{"formula": "regular In-O bond near the a-Al2O3/a-In3GaZn2O8 interface", "case": "1.7 Å into the amorphous In3GaZn2O8 from interface 1, total charge 0, reaction: among the atoms of In-O + HF, a step that breaks In-O, Zn-O, O-Al and O-H and forms Ga-F, In-O, In-O and O-H", "xc": "r²SCAN", "remark": "one path at one site in one model; a more direct path may be much lower; only H's modes are counted; not checked against measurements", "zero-point correction to the forward barrier (with hydrogen) [eV]": -0.053, "zero-point correction to the forward barrier (with deuterium) [eV]": -0.037, "zero-point correction to the reverse barrier (with hydrogen) [eV]": -0.078, "zero-point correction to the reverse barrier (with deuterium) [eV]": -0.055, "zero-point correction to the reaction energy (with hydrogen) [eV]": 0.025, "zero-point correction to the reaction energy (with deuterium) [eV]": 0.018}
{"formula": "a regular O atom near the interface of amorphous Al2O3 on amorphous InGa3Zn2O8", "case": "3.0 Å into the amorphous Al2O3 from interface 1, total charge +1, reaction: O-H → H on another O, sought towards the channel's middle", "xc": "r²SCAN", "remark": "one path at one site in one model; only H's modes are counted; not checked against measurements", "zero-point correction to the forward barrier (with hydrogen) [eV]": -0.148, "zero-point correction to the forward barrier (with deuterium) [eV]": -0.105, "zero-point correction to the reverse barrier (with hydrogen) [eV]": -0.142, "zero-point correction to the reverse barrier (with deuterium) [eV]": -0.101, "zero-point correction to the reaction energy (with hydrogen) [eV]": -0.005, "zero-point correction to the reaction energy (with deuterium) [eV]": -0.004}
{"formula": "V_O near the a-HfO2/a-InGaZnO4 interface", "case": "6.7 Å into the amorphous InGaZnO4 from interface 2, total charge +2, reaction: H in the O vacancy + H on a nearby anion → the vacancy + H2", "xc": "r²SCAN", "remark": "one path at one site in one model; the H2 is bound to the site; the end is hardly a minimum; the reactants have a lower arrangement; only H's modes are counted; not checked against measurements", "zero-point correction to the forward barrier (with hydrogen) [eV]": -0.109, "zero-point correction to the forward barrier (with deuterium) [eV]": -0.077, "zero-point correction to the reverse barrier (with hydrogen) [eV]": -0.027, "zero-point correction to the reverse barrier (with deuterium) [eV]": -0.019, "zero-point correction to the reaction energy (with hydrogen) [eV]": -0.082, "zero-point correction to the reaction energy (with deuterium) [eV]": -0.058}
{"formula": "a Si dangling bond (backed by three Si) near the interface of HfSiO4 on Si(001)", "case": "0.5 Å into the Si from interface 2, the lower (001) face of Si against HfSiO4, total charge 0, reaction: Si• + H2 → Si-H + H", "xc": "r²SCAN", "remark": "one path at one site in one model; the released atom ends up bonded, not free; an end point may not be fully relaxed; more than one step, with one saddle converged; the path dips below its end; only H's modes are counted; the same calculation in HSE06 missed its lab check", "zero-point correction to the forward barrier (with hydrogen) [eV]": -0.145, "zero-point correction to the forward barrier (with deuterium) [eV]": -0.103, "zero-point correction to the reverse barrier (with hydrogen) [eV]": -0.209, "zero-point correction to the reverse barrier (with deuterium) [eV]": -0.148, "zero-point correction to the reaction energy (with hydrogen) [eV]": 0.064, "zero-point correction to the reaction energy (with deuterium) [eV]": 0.045}
{"formula": "a regular O atom near the interface of amorphous Al2O3 on amorphous InGaZn4O7", "case": "0.7 Å into the amorphous Al2O3 from interface 1, total charge +1, reaction: O-H → H on another O, sought towards the channel's middle", "xc": "r²SCAN", "remark": "one path at one site in one model; only H's modes are counted; not checked against measurements", "zero-point correction to the forward barrier (with hydrogen) [eV]": -0.120, "zero-point correction to the forward barrier (with deuterium) [eV]": -0.085, "zero-point correction to the reverse barrier (with hydrogen) [eV]": -0.135, "zero-point correction to the reverse barrier (with deuterium) [eV]": -0.096, "zero-point correction to the reaction energy (with hydrogen) [eV]": 0.015, "zero-point correction to the reaction energy (with deuterium) [eV]": 0.011}
{"formula": "V_O near the a-SiO2/a-InGaZnO4 interface", "case": "0.1 Å into the amorphous SiO2 from interface 2, total charge +1, reaction: H in the O vacancy → the vacancy + H on a nearby anion", "xc": "r²SCAN", "remark": "one path at one site in one model; only H's modes are counted; not checked against measurements", "zero-point correction to the forward barrier (with hydrogen) [eV]": -0.086, "zero-point correction to the forward barrier (with deuterium) [eV]": -0.061, "zero-point correction to the reverse barrier (with hydrogen) [eV]": -0.165, "zero-point correction to the reverse barrier (with deuterium) [eV]": -0.117, "zero-point correction to the reaction energy (with hydrogen) [eV]": 0.080, "zero-point correction to the reaction energy (with deuterium) [eV]": 0.056}
{"formula": "regular Si–Si bond near the Si(001)/SiO2 interface", "case": "0.2 Å into the amorphous SiO2 from interface 2, total charge 0, reaction: Si-Si + H2O → Si-OH + H-Si", "xc": "r²SCAN", "remark": "one path at one site in one model; the bonds that change differ from those named; an end point may not be fully relaxed; only H's modes are counted; not checked against measurements", "zero-point correction to the forward barrier (with hydrogen) [eV]": -0.179, "zero-point correction to the forward barrier (with deuterium) [eV]": -0.127, "zero-point correction to the reverse barrier (with hydrogen) [eV]": -0.108, "zero-point correction to the reverse barrier (with deuterium) [eV]": -0.077, "zero-point correction to the reaction energy (with hydrogen) [eV]": -0.071, "zero-point correction to the reaction energy (with deuterium) [eV]": -0.050}
{"formula": "regular Al-O bond near the a-Al2O3/a-InGaZnO4 interface", "case": "0.3 Å into the amorphous InGaZnO4 from interface 1, total charge 0, reaction: among the atoms of Al-O + H2, a step that breaks In-O, Zn-O, Zn-O and H-H and forms Zn-O, Zn-H, Zn-O and O-H", "xc": "r²SCAN", "remark": "one path at one site in one model; a more direct path may be much lower; only H's modes are counted; not checked against measurements", "zero-point correction to the forward barrier (with hydrogen) [eV]": -0.032, "zero-point correction to the forward barrier (with deuterium) [eV]": -0.023, "zero-point correction to the reverse barrier (with hydrogen) [eV]": -0.113, "zero-point correction to the reverse barrier (with deuterium) [eV]": -0.080, "zero-point correction to the reaction energy (with hydrogen) [eV]": 0.081, "zero-point correction to the reaction energy (with deuterium) [eV]": 0.057}